Computed values

ruthenium metal (P63/mmc, hexagonal), randomly placed Si atoms on Ru sites, c = 6.2/100 per lattice site, no phonons, direction-averaged by PBEsol + Kubo-Greenwood (remark: not checked against measurements) => residual resistivity 48.2 μΩ cm, residual resistivity per defect concentration 7.7 μΩ cm per % of sites
CuHf4P (P4/mcc, tetragonal), r2SCAN-relaxed structure by HSE06 + Boltzmann transport with a constant mean free path (remark: the same calculation in r2SCAN missed its lab check) => apparent carrier density from the size of the mean Hall coefficient at 295 K 3.15 ×10²² cm⁻³, Hall mobility at 295 K per nm of mean free path 1.13 cm²/(V s)
4H-polytype SiC, (000-1) surface with bilayer steps, remaining dangling bonds terminated by H, reaction SiH3* → SiH2* + H* (decomposition of an adsorbed fragment; the group's H moves to a surface Si atom that is two bonds from its site) at two neighbouring atoms of a step's edge (Si-SiH3 and bare Si), surface cell area 2.62 nm² by transition-state theory on ωB97M-V//r2SCAN+rVV10 with a CCSD(T) cluster correction (remark: r2SCAN+rVV10 missed its lab check on barriers) => log10 of the rate constant of crossing the barrier in s⁻¹ (1100 °C) 10.5, log10 of the rate constant of crossing the barrier in s⁻¹ (1350 °C) 10.9, log10 of the rate constant of crossing the barrier in s⁻¹ (1600 °C) 11.2
bare Cu(111) surface, reaction Hf(NEtMe)4 → Hf(NEtMe)3* + NEtMe* (Hf(NEtMe)4 = tetrakis(ethylmethylamido)hafnium) at a full inhibitor layer of 3-hexyne (bound by hexyne → C6H9* + ½ H2; 2.7 per nm²), surface cell area 1.48 nm², p = 10 Pa by transition-state theory on r2SCAN+rVV10 (remark: not checked against measurements; an unconfirmed saddle; with estimated vibrations) => log10 of the prefactor of the reaction from the adsorbed state in s⁻¹ (250 °C) 10.9, log10 of the rate constant of the reaction from the adsorbed state in s⁻¹ (250 °C) -16.1
barium-doped HfO2 in the polar Pca2_1 phase, Ba on 3.12% of cation sites with compensating V_O on 1.56% of O sites, (001) film, -3% biaxial strain, one Hf31BaO63 SQS, lowest-barrier unconstrained switching path found, 32 f.u. by r2SCAN+rVV10 => volume per cation site (at the transition state) 32.38 Å³, calculated band gap (at the transition state) 4.66 eV
amorphous In-Ga-Zn oxide (In:Ga:Zn = 3:1:2), O atom (bonded to 4 In; 3.58 Å from the defect) at interstitial H (charge -1; as a hydroxyl; nearest metals Zn at 2.3 Å, Zn at 2.5 Å, In at 2.6 Å, In at 2.6 Å and In at 2.9 Å) by r²SCAN (remark: not checked against measurements; a learned potential made the glass; it may ionize in a larger cell; metals trap two of the electrons, and in HSE06 such forms are almost never as stable as charge +1; without the cell's charged background, about 0.2 eV higher per unit of positive charge; with the core hole its sign may differ) => initial-state O 1s binding-energy shift (relative to its element's mean in the defect-free film) -0.07 eV, initial-state O 1s binding-energy shift (relative to the same atom without the defect) 0.18 eV
adsorbed CH3 on Mo(110) with preadsorbed F at 7.1 atoms/nm², 1.12 nm² surface supercell by optB88-vdW//rev-vdW-DF2 (remark: the same calculation in rev-vdW-DF2 missed its lab check on clean surfaces; the layer rearranges into a higher form than its reference, and a lower one may exist) => adsorption energy (negative if bound) -2.10 eV, change in adsorption energy from the clean surface (positive if weaker) 0.47 eV
Hf0.5Zr0.5O2:Ge (Pca2₁, Ge on 6.25% of cation sites), (001) film, -2% biaxial strain, one Hf15Zr15Ge2O64 SQS, lowest-barrier unconstrained switching path found, 32 f.u. by GGA-PBEsol (remark: not checked against measurements) => switching barrier 19.8 meV per formula unit
indium zinc oxide (amorphous, 1 In per 3 Zn), O atom (neighbours In at 2.02 Å (which has 4 O), Zn at 2.03 Å (4 O), Zn at 2.03 Å (4 O), Zn at 2.35 Å (4 O); 2.79 Å from the defect) at an O vacancy (charge +1; the missing O was bonded to 1 In and 3 Zn; nearest metals Zn at 1.9 Å, Zn at 1.9 Å, Zn at 2.5 Å, In at 2.6 Å and In at 3.3 Å) by HSE06 on r2SCAN geometries (remark: not checked against measurements; a learned potential made the glass; it may ionize in a larger cell; this form is never the stable one in HSE06) => isotropic ¹⁷O hyperfine coupling -68.1 MHz, principal ¹⁷O hyperfine value (smallest in size) -59.9 MHz, principal ¹⁷O hyperfine value (middle in size) -60.8 MHz, principal ¹⁷O hyperfine value (largest in size) -83.7 MHz
Si-doped InGaZnO4 (R3m, 6.25% of Ga sites, 7.7×10²⁰ cm⁻³), undoped r2SCAN cell shape and volume, crystal with Ga layers distinct from Zn layers, periodically placed neutral dopants by r²SCAN (remark: not checked against measurements) => mean linear lattice strain if the cell were freed -0.040 %, lattice strain along c if the cell were freed -0.123 %, lattice strain perpendicular to c if the cell were freed 0.001 %, linear lattice strain per dopant density -0.53 Å³, calculated change in the band gap from the dopants' lattice strain alone 0.007 eV
O vacancy that has trapped two H in amorphous In–Ga–Zn oxide of composition In:Ga:Zn = 4:1:1, site-averaged by HISS (remark: a learned potential made the glass; not checked against measurements; in r2SCAN it would probably ionise first at some sites) => lowest single-hop barrier (charge 0, H moves among the metals) 1.03 eV
the reaction SiBr2Cl2* → SiBr2Cl* + Cl* on Si-terminated C49-TiSi2(021) (axes a < c < b) by rev-vdW-DF2 => Si-Cl distance in the transition state (breaking bond) 2.28 Å, magnitude of the transition state's imaginary frequency (rigid slab) 73 cm-1, net Bader charge on the adsorbate in the transition state -0.39 e, zero-point correction to the forward barrier -0.03 eV
H interstitial near the amorphous HfO2/amorphous Al2O3 interface, z = 4.5 Å into a-HfO2 (z = 0 at interface 2), nearest bonded atoms 1 O at q = +1 and 2 Hf at q = -1 by TASK (remark: one site in one model; a metastable level in HSE06; the H stays a proton, with its electrons on the stack's own atoms; the same calculation in HSE06 missed its lab check) => transition level above valence band of amorphous HfO2 (+1/0) 4.47 eV
V(O)H2⁻(g) → VH2⁻(g) + O(g) by ωB97M-V//ωB97X-D3(BJ) (remark: not checked against measurements; unsure, as CCSD(T) disagrees) => dissociation energy at 0 K 7.33 eV
amorphous Si4O5N2, one Xe atom, at one cell's lowest site, centred 3.16 Å from the nearest atom of the undisturbed glass, closest contact Xe to O 3.22 Å by r2SCAN+rVV10 (remark: not checked against measurements; a learned potential made the glass) => solution energy (from the free gas, negative if bound) -0.20 eV, zero-point correction to the solution energy 0.01 eV
Al(CH3)BrCl on Al-terminated Al3Ta(110) by rev-vdW-DF2 (remark: this method missed its lab check) => adsorption energy (negative if bound) -2.05 eV, formation energy (against Al(s), HBr(g), CH4(g), HCl(g) and H2(g)) -3.57 eV
amorphous InGaZnO4 of low density (4.75 g/cm³), O atom (bonded to 2 Ga and 1 Zn at 1.85 to 2.08 Å), defect-free, quenched sample 6 by LAK on r2SCAN geometries (remark: such values missed their lab check; a learned potential made the glass) => quadrupole coupling C_Q of ¹⁷O 4.53 MHz
elemental silicon-I, Zn_Si–F_i center, charge -1, atom: Si with 3 Si at 2.31 to 2.34 Å, 1 Zn at 2.33 Å and 1 F at 2.94 Å, 2.3 Å from the defect by r2SCAN ΔSCF (remark: such values missed their lab check; one k-point can split like atoms by about 0.3 eV; the frozen core may make Si's shifts 10 to 20% too large) => core-level Si 2p binding-energy shift (relative to the perfect crystal) -1.10 eV, initial-state part of the Si 2p shift (relative to the perfect crystal) -1.05 eV, final-state (screening) part of the Si 2p shift (relative to the perfect crystal) -0.05 eV
reaction H2O* + O* → 2 OH* on Si-terminated IrSi(011) (axes b < a < c) by rev-vdW-DF2 => O-H distance in the transition state (breaking bond) 1.22 Å, H-O distance in the transition state (forming bond) 1.22 Å, magnitude of the transition state's imaginary frequency (rigid slab) 763 cm-1, net Bader charge on the adsorbate in the transition state -1.35 e, zero-point correction to the forward barrier -0.12 eV
monoclinic zirconium oxide, point defect C_O, spin-1 defect with charge +2, at the oxygen site surrounded by 3 zirconium atoms at an average of 2.09 Å, symmetry close to C1 by DD-PBE0 on HSE06 geometries (remark: this charge is never the stable one; the ground state is unsure) => net spin on all the C atoms 1.19 electrons, net spin on all the O atoms 0.52 electrons, net spin on all the Zr atoms 0.29 electrons
gaseous Au(PF3)⁺, singlet, cation of: (trifluorophosphine)gold by ωB97X-D3(BJ) => Hirshfeld charge on the Au atom 0.56 e, Hirshfeld charge on the trifluorophosphine ligand 0.44 e
zirconium digermanide (Cmcm, orthorhombic), after r2SCAN structural relaxation, unit cell with c < a < b by r2SCAN + SOC => product ρλ of resistivity and mean free path (constant mean free path, along a) 21.1 ×10⁻¹⁶ Ω m², product ρλ of resistivity and mean free path (constant mean free path, along b) 57.1 ×10⁻¹⁶ Ω m², product ρλ of resistivity and mean free path (constant mean free path, along c) 18.7 ×10⁻¹⁶ Ω m², product ρλ of resistivity and mean free path (constant mean free path, from the conductivity's mean over directions) 25.3 ×10⁻¹⁶ Ω m²
monoclinic hafnium dioxide, point defect Cu_Hf, defect charge of -3 by r²SCAN (remark: such values missed their lab check) => initial-state O 1s binding-energy shift from the perfect crystal (mean over 2 atoms 3.1 Å from the defect's centre, the higher in value of 2 sorts there) -0.51 eV
metal-ferroelectric-metal stack of (001)-oriented Pca2_1 Hf0.5Zr0.5O2 and Si-terminated MoSi2(001) at zero bias, 8 cation planes thick, ordered alloy, tetragonal MoSi2 strained to fit the film, abrupt single-domain model, polarization counted from cubic fluorite by r2SCAN+rVV10 (remark: not checked against measurements) => out-of-plane zero-field polarization of the structure in the film's middle (counted from cubic fluorite) 63.2 μC/cm², electric displacement field in the film's middle 65.0 μC/cm², out-of-plane strain in the film's middle (relative to the bulk at the same in-plane lattice) -0.4 %, mean out-of-plane polar cation-anion offset in the bulk 0.29 Å
3C-SiC crystal (F-43m) with 1.8×10²¹ bismuth atoms per cubic centimeter incorporated on 3.7% of its silicon sites, regularly spaced neutral dopants, constrained to the pristine r2SCAN cell, no SO coupling by LAK on r2SCAN geometries (remark: the same calculation in HSE06 missed its lab check) => calculated change in the band gap (undoped host with as many electrons in jellium) -0.060 eV, optical effective mass (undoped host with as many electrons in jellium) 0.385 m_e, unscreened plasma energy (undoped host with as many electrons in jellium) 2.53 eV
shorted metal-ferroelectric-metal structure of Pca2_1 Hf0.5Zr0.5O2(111) with Ru(0001) as top and bottom electrodes, 6 cation planes thick, ordered alloy, hcp Ru strained to fit the film, abrupt single-domain model, polarization counted from cubic fluorite, with 1/2 F added for each outermost cation at its top interface, at the top electrode by LDA on r2SCAN+rVV10 geometries (remark: the same calculation in r2SCAN+rVV10 missed its lab check; includes any change in the interface's bonding) => change in the electron barrier on polarization switching (pointing away from the electrode minus toward it) -0.31 eV
the gas-phase reaction SnCl3Br → SnCl3 + Br by a collision-limit estimate on ωB97M(2)//PBE0-D3(BJ) (remark: not checked against measurements) => log10 of an upper bound on the high-pressure rate constant in s⁻¹ (200 °C) -16.2, log10 of an upper bound on the high-pressure rate constant in s⁻¹ (300 °C) -10.4, log10 of an upper bound on the high-pressure rate constant in s⁻¹ (400 °C) -6.4
reaction Ir(C2H4)2(Cp)* → Ir(C2H4)(Cp)* + C2H4* on Ir(211) by rev-vdW-DF2 (remark: this method puts whole depositions too far uphill) => reaction energy (each species adsorbed separately) -1.82 eV
2H-MoSe2 (P63/mmc) with V on 12.5% of the Mo sites (2.0×10²¹ cm⁻³), bulk layered crystal, periodic array of neutral dopants, at the undoped r2SCAN+rVV10 lattice, no spin-orbit coupling by TASK on r2SCAN+rVV10 geometries (remark: the same calculation in HSE06 missed its lab check; the sampled k-points may miss some valleys) => optical effective mass (undoped host with as many holes in jellium) 1.03 m_e, unscreened plasma energy (undoped host with as many holes in jellium) 1.64 eV
gas-phase protolysis Ir(acac)(CO)2 + HI → IrI(CO)2 + Hacac, Hacac: acetylacetone (enol), acac: acetylacetonate by PW6B95-D3(BJ)//ωB97X-D3(BJ) (remark: the same calculation in ωB97M-V missed its lab check on activation energies; the saddle lies below the separated products) => activation enthalpy at 298 K (from separated reactants, singlet path) 55.3 kJ/mol
[RuO(O2)(OH)3]⁻(aq), trigonal bipyramidal, triplet, ligand bound by 1 O; ligand, in any protonation state: peroxide by B3LYP-D4/C-PCM with 12 explicit outer waters (remark: a ligand is largely a radical, so the oxidation state is only formal) => mean bond length from Ru to the ligand's O 2.068 Å, mean bond length from Ru to oxo 1.691 Å, mean bond length from Ru to hydroxide 1.923 Å, number of hydrogen bonds donated to the outer waters 2, number of hydrogen bonds accepted from the outer waters 6
periclase (magnesia), point defect La_Mg, net charge +1 per defect, number density 1 x 10^20/cm^3, scattering by free charge carriers excluded by PBEsol (partly with r2SCAN force constants) + T-matrix and Boltzmann transport (remark: the same calculation in r2SCAN missed its lab check on dopants that give free carriers; the defect's scattering is probably a little low) => reduction of the lattice thermal conductivity at 300 K 37 %, added thermal resistivity at 300 K 11 m K/kW